{"formula": "monoclinic K2ZnBr4", "sg": "#4", "xc": "r2SCAN+rVV10", "Δa/a (%) per 1% ΔV/V": 0.39, "axial strain εb (%) at a volume strain of 1%": 0.39, "% change in c per 1% change in cell volume": 0.19}
{"formula": "tetragonal TbSF", "sg": "#129", "xc": "r2SCAN", "Δa/a (%) per 1% ΔV/V": 0.32, "% change in c per 1% change in cell volume": 0.37}
{"formula": "monoclinic Ga7BN8", "sg": "#8", "xc": "r2SCAN", "Δa/a (%) per 1% ΔV/V": 0.32, "axial strain εb (%) at a volume strain of 1%": 0.35, "% change in c per 1% change in cell volume": 0.33}
{"formula": "hexagonal MoP", "xc": "r2SCAN", "Δa/a (%) per 1% ΔV/V": 0.40, "% change in c per 1% change in cell volume": 0.20}
{"formula": "tetragonal Be2SnGeAs4", "sg": "#82", "xc": "r2SCAN", "Δa/a (%) per 1% ΔV/V": 0.34, "% change in c per 1% change in cell volume": 0.33}
{"formula": "monoclinic Ba2CoSi2O7", "sg": "#15", "xc": "r2SCAN+U", "Δa/a (%) per 1% ΔV/V": 0.28, "axial strain εb (%) at a volume strain of 1%": 0.36, "% change in c per 1% change in cell volume": 0.26}
{"formula": "hexagonal Y5Ir3", "sg": "#193", "xc": "r2SCAN", "Δa/a (%) per 1% ΔV/V": 0.26, "% change in c per 1% change in cell volume": 0.48}
{"formula": "α-Ga4GeO8", "sg": "#12", "xc": "r2SCAN", "Δa/a (%) per 1% ΔV/V": 0.60, "axial strain εb (%) at a volume strain of 1%": 0.17, "% change in c per 1% change in cell volume": 0.20}
{"formula": "trigonal Sr3Al3Ge2SbO14", "sg": "#150", "xc": "r2SCAN", "Δa/a (%) per 1% ΔV/V": 0.39, "% change in c per 1% change in cell volume": 0.23}
{"formula": "tetragonal Ti8AlC4", "sg": "#87", "xc": "r2SCAN", "Δa/a (%) per 1% ΔV/V": 0.36, "% change in c per 1% change in cell volume": 0.27}
{"formula": "orthorhombic InVO4", "xc": "r2SCAN", "Δa/a (%) per 1% ΔV/V": 0.06, "axial strain εb (%) at a volume strain of 1%": 0.59, "% change in c per 1% change in cell volume": 0.35}
{"formula": "tetragonal Mn2VO6", "sg": "#136", "xc": "r2SCAN+U", "Δa/a (%) per 1% ΔV/V": 0.40, "% change in c per 1% change in cell volume": 0.20}